{"formula": "AlCl-covered Al-terminated Al₃Ta(110)", "case": "in-plane cell area 1.4 nm²", "xc": "rev-vdW-DF2", "work function Φ at 4.3 nm⁻² [eV]": 5.15, "average Bader charge per adsorbate at a coverage of 4.3 nm⁻² [e]": -0.22, "work function Φ at 5.7 nm⁻² [eV]": 5.49, "average Bader charge per adsorbate at a coverage of 5.7 nm⁻² [e]": -0.21, "work function Φ at 8.6 nm⁻² [eV]": 5.12, "average Bader charge per adsorbate at a coverage of 8.6 nm⁻² [e]": -0.12}
{"formula": "NiSi₂ (nickel disilicide)", "sg": "Fm3̄m", "case": "free-standing 1.24 nm thick (111) film, 12 atomic layers thick, terminated on each side by Si 0.78 Å above the next Ni plane before relaxation, ordered top-side F adsorption at 8×10¹⁴ atoms/cm²", "xc": "PBEsol on rescaled r2SCAN geometries", "remark": "this method missed its lab check on elements' work functions", "(Φ_top + Φ_bottom)/2 [eV]": 5.50}
{"formula": "Si(100)-(2×1), with one F on each dimer atom", "case": "one impact of a neutral 25 eV Ar atom, incident along the normal, on a line that passes 1.28 Å from F 1.5 Å above the top and 1.26 Å from Si at the top, slab at 0 K, depths below the host's highest atom, negative above it", "xc": "r2SCAN molecular dynamics", "remark": "one trajectory, not a mean", "kinetic energy (KE) of the substrate atoms at a simulation time of 1.2 fs [eV]": 0.00, "kinetic energy (KE) of the substrate atoms at a simulation time of 7.1 fs [eV]": 0.00, "kinetic energy (KE) of the substrate atoms at a simulation time of 13.1 fs [eV]": 0.03, "kinetic energy (KE) of the substrate atoms at a simulation time of 19.3 fs [eV]": 0.96, "kinetic energy (KE) of the substrate atoms at a simulation time of 20.6 fs [eV]": 1.55, "kinetic energy (KE) of the substrate atoms at a simulation time of 26.2 fs [eV]": 5.03}
{"formula": "wurtzite GaN", "sg": "P63mc", "case": "Sb on N's site, net spin 1 μB at charge +3 and 2 μB at charge +2", "xc": "HSE06 + one-dimensional multiphonon theory", "remark": "the spin is unsure; a lower electronic state was found; one vibration describes it poorly; from an extrapolated curve; other routes probably dominate; such values missed their lab check badly, and real capture can be far faster", "electron-capture cross section of the +3 charge state at room temperature, direct multiphonon process [cm²]": 4.1e-17, "electron-capture cross section of the +3 charge state at 150 K, direct multiphonon process [cm²]": 1.3e-17, "electron-capture cross section of the +3 charge state at 450 K, direct multiphonon process [cm²]": 1.3e-16, "Cn (300 K, direct multiphonon capture, defect charge q = +3 before capture) [cm³/s]": 1.1e-09, "apparent activation energy for thermally activated electron capture, from σn(T) near 300 K, capture at charge +3 [eV]": 0.07}
{"formula": "dissociative attachment process e + ClF₂ → F + ClF⁻ in the gas phase", "xc": "B2GP-PLYP-D3(BJ)//ωB97X-D3(BJ)", "remark": "not checked against measurements", "minimum energy thermochemically required for the reaction at 0 K [eV]": -1.72}
{"formula": "cubic rocksalt (B1) GaN with 66.7% scandium substitution on the cation sublattice", "case": "zero stress, one Sc₃₂Ga₁₆N₄₈ special quasirandom structure (SQS)", "xc": "HSE06 on r2SCAN+rVV10 geometries", "remark": "this method missed its lab check", "calculated band gap Eg (counting any defect levels) [eV]": 1.85}
{"formula": "C (carbon)", "sg": "Fd3̄m", "case": "perfect 60° dislocation, Burgers vector 1/2⟨110⟩, line along ⟨110⟩, glide plane (111), core structure: glide set, with a 5/7 ring and its core atoms paired along the line, dipole array with cores 12 Å apart", "xc": "dielectric-dependent r2SCAN hybrid on r2SCAN geometries", "remark": "not checked against measurements", "total dislocation energy per unit length, core plus elastic [eV/Å]": 3.875}
{"formula": "non-crystalline InGaZnO₄ formed by cooling at 270 kelvin per picosecond", "case": "O atom (neighbours Ga at 1.81 Å (which has 4 O), Ga at 1.82 Å (4 O), Zn at 2.00 Å (4 O); 2.37 Å from the defect) at an O vacancy (charge +2; the missing O was bonded to 1 In, 1 Ga and 1 Zn; nearest metals Zn at 2.0 Å, In at 2.3 Å, Ga at 2.5 Å, Zn at 3.1 Å and In at 3.3 Å)", "xc": "r2SCAN with half a core hole", "remark": "such values missed their lab check; a learned potential made the glass", "O K-edge XAS onset shift vs. the same atom in the defect-free structure [eV]": -0.03, "O K-edge absorption centroid shift relative to the same atom without the defect [eV]": 0.33}
{"formula": "tetragonal (P42/nmc) ZrO2 with Lu on 6.25% of the cation sites and Ta on 6.25% of the cation sites", "case": "stress-free, one quasi-random Zr28Lu2Ta2O64 cell", "xc": "r²SCAN", "remark": "the same calculation in r2SCAN+rVV10 missed its lab check", "mean strain-clamped static permittivity, electronic plus ionic": 57.0, "smallest principal component of the clamped static dielectric tensor": 19.7, "median principal value of the static relative permittivity tensor, constant strain": 68.8, "highest principal component of the static clamped-strain permittivity": 82.6}
{"formula": "4H-SiC", "sg": "P63mc", "case": "Se on C's site, 4H polytype, hexagonal (h) C site, charge +2, no free-carrier scattering, averaged over directions", "xc": "HSE06 (partly with r2SCAN force constants) + T-matrix and Boltzmann transport", "remark": "the same calculation in r2SCAN missed its lab check on dopants that give free carriers; the defect's scattering is probably a little low; rough, as it's largely extrapolated to long waves", "lattice thermal conductivity (LTC) with 1 × 10^21 defects/cm^3 at room temperature [W m-1 K-1]": 70.7}
{"formula": "freestanding polar orthorhombic (Pmn2_1) HfO₂ (101) slab with 6 cation layers", "case": "indexed on a 3.4 × 5.1 × 3.8 Å cell, 1×2 cell, with 1 × (O²⁻ added on the positive face and O²⁻ taken off on the negative face) per 52 Å² cell", "xc": "LDA on r2SCAN+rVV10 geometries", "remark": "not checked against measurements", "bulk energy difference ΔE, parent phase minus monoclinic (P21/c) phase [meV per cation]": 101.0}
{"formula": "Ti (titanium)", "sg": "P6₃/mmc", "case": "interstitial boron (Bᵢ) diffusion, slowest direction, parallel to [001]", "xc": "r2SCAN + harmonic transition-state theory", "remark": "this method missed its lab check on diffusivities", "log₁₀[D(100 °C)/(m² s⁻¹)]": -24.8, "log₁₀[D(400 °C)/(m² s⁻¹)]": -16.2, "log₁₀[D(800 °C)/(m² s⁻¹)]": -12.2, "activation energy for diffusion from the Arrhenius slope at 400 °C [eV]": 1.42, "log₁₀ of the diffusivity prefactor in m²/s at 400 °C": -5.5}
{"formula": "gas-phase reaction e + SiCl₂I₂ → SiCl₂I + I⁺ + 2e", "xc": "ωB97M-V//ωB97X-D3(BJ)", "remark": "not checked against measurements", "minimum energy thermochemically required for the reaction at 0 K [eV]": 13.29}
{"formula": "single gas-phase pair of neutral Ag and Te atoms", "case": "collision treated classically, repulsive wall only, lowest state found, as a function of relative translational energy", "xc": "scalar-relativistic MP2", "remark": "not checked against measurements", "diffusion cross section at 100 eV [Å²]": 5.36, "diffusion cross section at 300 eV [Å²]": 3.55}
{"formula": "amorphous In-Ga-Zn oxide (In:Ga:Zn = 3:1:2)", "case": "O atom (bonded to 3 In; to 4 In without the defect; 1.53 Å from the defect) at interstitial H (charge +1; as a hydroxyl; nearest metals Zn at 2.3 Å, Zn at 2.3 Å, Zn at 2.5 Å, In at 2.6 Å and In at 2.7 Å)", "xc": "LAK on r2SCAN geometries", "remark": "such values missed their lab check; a learned potential made the glass; the sign means little, as η is near 1", "C_Q(¹⁷O) [MHz]": 2.56}
{"formula": "the reaction CH2CN* → CHCN* + H* on Si-terminated CoSi2(111)", "xc": "rev-vdW-DF2", "remark": "not checked against measurements", "surface reaction energy ΔE, each adsorbate in its own cell [eV]": 0.15}
{"formula": "MoCl₃* on the Mo/N-terminated β-Mo₂N(001) surface", "xc": "r2SCAN+rVV10//rev-vdW-DF2", "remark": "the same calculation in rev-vdW-DF2 missed its lab check on binding energies; some starts fell apart, so it may be short-lived", "harmonic Gibbs free energy of adsorption at 10 Pa and 200 °C [eV]": -3.86, "harmonic Gibbs free energy of adsorption at 10 Pa and 300 °C [eV]": -3.57, "harmonic Gibbs free energy of adsorption at 10 Pa and 400 °C [eV]": -3.28}
{"formula": "dissociative electron attachment to gas-phase SiOFBr yielding Br⁻ and SiOF", "xc": "PBE0-D3(BJ)//ωB97X-D3(BJ)", "remark": "not checked against measurements", "minimum energy thermochemically required for the reaction at 0 K [eV]": 0.37}
{"formula": "polar orthorhombic (Pca21) Hf0.5Zr0.5O2 with La on 6.25% of the cation sites and Ta on 6.25% of the cation sites", "case": "stress-free, one quasi-random Hf14Zr14La2Ta2O64 cell, single domain, axis 1 the long one and 3 along the polarization as counted from fluorite", "xc": "r²SCAN", "remark": "not checked against measurements", "piezoelectric tensor component d33 [pm/V]": -2.3, "piezoelectric tensor component d31 [pm/V]": -5.5, "piezoelectric tensor component d32 [pm/V]": -1.7, "piezoelectric tensor component d15 [pm/V]": -4.3, "piezoelectric tensor component d24 [pm/V]": 8.2, "d33,f piezo coefficient of a clamped thin film (c-axis direction) [pm/V]": -4.34}
{"formula": "gas-phase reaction BHI2 → BHI + I", "xc": "CCSD(T)//PBE0-D3(BJ)", "remark": "not checked against measurements", "bond-breaking enthalpy at 298 K [kJ mol⁻¹]": 341.7}
{"formula": "electron-impact ion-pair formation from gas-phase TaF₄Cl giving TaF₃Cl⁺ and F⁻", "xc": "r2SCAN-D4//ωB97X-D3(BJ)", "remark": "not checked against measurements", "minimum energy thermochemically required for the reaction at 0 K [eV]": 10.11}
{"formula": "single gas-phase pair of neutral K and Sr atoms", "case": "zero of energy at infinitely separated atoms, lowest electronic state obtained", "xc": "scalar-relativistic Hartree-Fock", "remark": "not checked against measurements", "pair potential V(r) at r = 0.25 Å [eV]": 7893.3, "pair potential V(r) at r = 0.3 Å [eV]": 5177.5, "pair potential V(r) at r = 0.35 Å [eV]": 3608.5, "pair potential V(r) at r = 0.4 Å [eV]": 2573.8, "pair potential V(r) at r = 0.45 Å [eV]": 1824.7, "pair potential V(r) at r = 0.5 Å [eV]": 1332.4}
{"formula": "amorphous In-Zn oxide (In:Zn = 1:3)", "case": "Zn atom (bonded to 5 O at 1.98 to 2.47 Å), defect-free, quenched sample 3", "xc": "LAK on r2SCAN geometries", "remark": "such values missed their lab check; a learned potential made the glass", "⁶⁷Zn C_Q [MHz]": 18.1}
{"formula": "beta-silicon nitride", "sg": "P6₃/m", "case": "iron interstitial, total magnetization (μB): 2 for q = 0, 3 for q = -1, metastable minimum for q = -1", "xc": "r²SCAN", "mass-weighted structural difference ΔQ = (Σ mi ΔR_i²)^½ between charge states 0 and -1 [amu^½ Å]": 4.48, "largest atom displacement on changing charge state, 0/-1 [angstrom]": 0.51}